LaAu2 [P6/mmm], r2SCAN structure
functional: LAK
remark: the lattice has imaginary phonons at 295 K in one or more functionals
ρ₀λ product along a (constant mean free path approximation): 10.8 ×10⁻¹⁶ Ω m²
(ρ₀λ)_c, constant mean free path: 15.7 ×10⁻¹⁶ Ω m²
ρ_0λ from the directionally averaged conductivity in the constant-mean-free-path approximation: 12.0 ×10⁻¹⁶ Ω m²

bare W(110), reaction [C2H3O2]* + HfCl4 → Cl* + [C2H3O2]HfCl3* at a full inhibitor layer of acetic acid (bound by AcOH → C2H3O2* + ½ H2; 7.4 per nm²), less one molecule per cell,, 1.48 nm² cell, gas at 10 Pa
functional: transition-state theory on rev-vdW-DF2//r2SCAN+rVV10
remark: not checked against measurements; with estimated vibrations
Arrhenius E_a of the reaction from the adsorbed state at 250 °C: 1.34 eV
log10 of the first-order rate constant for reaction of the adsorbed species, in s⁻¹, at 250 °C: -1.7
common logarithm of the rate coefficient for the reverse process (per second) at 250 °C: 10.2
log10 of the forward rate per site in s⁻¹ at 250 °C, ignoring the reverse reaction: -12.0

the reaction Cu(hfac)(cod)* → Cu(CF3C(O)CC(CF3)O)(cod)* + H* on Cu(111), cod: 1,5-cyclooctadiene, hfac: hexafluoroacetylacetonate
functional: r2SCAN+rVV10//rev-vdW-DF2
remark: the same calculation in rev-vdW-DF2 missed its lab check; only an estimate, as no saddle converged
intrinsic activation energy of the surface step, from the adsorbed reactant: 0.88 eV
energy of the activated complex relative to the reactant in the gas phase: -0.56 eV

a-InGaO (In:Ga = 1:5), O atom (neighbours In at 2.06 Å (which has 6 O), In at 2.08 Å (5 O), In at 2.09 Å (5 O); 2.51 Å from the defect) at interstitial H (charge 0; as H on metal; nearest metals Ga at 2.2 Å, Ga at 2.9 Å, In at 3.1 Å, Ga at 3.3 Å and Ga at 3.3 Å)
functional: r2SCAN
remark: a learned potential made the glass; the structure isn't a minimum in HSE06; this form is never the stable one in HSE06
isotropic hyperfine interaction constant of the ¹⁷O nucleus: -21.4 MHz
principal value of A(¹⁷O) with the smallest magnitude: -15.8 MHz
principal ¹⁷O HFCC (middle in magnitude): -16.0 MHz
¹⁷O hyperfine principal value (largest in magnitude): -32.3 MHz

(111) surface of iridium carrying 1.0 Cl per nm² on the terrace, etch step *IrCl2 + *Cl → IrCl3(g) (the Ir is an adatom, and takes Cl from the terrace), 1.02 nm² cell
functional: r2SCAN+rVV10
remark: not checked against measurements; a lower path may exist; a structure isn't fully relaxed; other bonds change too
energy barrier from the start of the reaction path: 0.49 eV
barrier for the reverse step, starting from the adsorbed products: 0.08 eV

bare, unpassivated NiSi(010) (space group No. 62, Pnma setting, b shortest), surface Ni atom (bonded to 4 Si, and to Ga of the adsorbate; 0.1 Å below the adsorbate-free surface's top heavy atom) beside reacted GaMe3 (split into CH3Ga (on Ni and Si) and 2 × CH3 (on Si)), coverage 0.89 per nm²
functional: RPBE ΔSCF on r2SCAN+rVV10 geometries
remark: its lab check passed, but had no case like this; the thin slab distorts; the surface is metastable, as it has a lower form; its calibration, in a metal, may not carry over; other products may be lower
Ni 2p3/2 core-level binding energy (CLBE, Fermi-level reference, aligned to one measured peak): 853.14 eV

gas-phase ligand exchange between Zn(CH3)2 and AlH3 to form ZnH(CH3) and AlH2(CH3)
functional: collision-limit rate theory on r2SCAN-D4//ωB97X-D3(BJ)
remark: not checked against measurements; no saddle was found, and the real rate may be far lower
upper limit to log₁₀ k at 100 °C (high-pressure limit, k in cm³ molecule⁻¹ s⁻¹): -9.3
upper limit to log₁₀ k at 200 °C (high-pressure limit, k in cm³ molecule⁻¹ s⁻¹): -9.3
upper limit to log₁₀ k at 300 °C (high-pressure limit, k in cm³ molecule⁻¹ s⁻¹): -9.2
upper limit to log₁₀ k at 400 °C (high-pressure limit, k in cm³ molecule⁻¹ s⁻¹): -9.2

O at an interstitial site in a-InGaZnO4, at a site where it rests at charge 0 as a peroxide ion, with O bonded to Ga at 1.88 Å, Zn at 2.07 Å, and O bonded to Zn at 2.00 Å, Zn at 2.22 Å
functional: DD-PBE0
remark: a learned potential made the glass; not checked against measurements, and a related check on crystals missed; a single hole may be bound too weakly; one site in one model; includes a lasting rearrangement of the glass
(-2/-1) defect level below the bottom of the conduction band: 1.93 eV
(-2/-1) defect level above the top of the valence band: 1.60 eV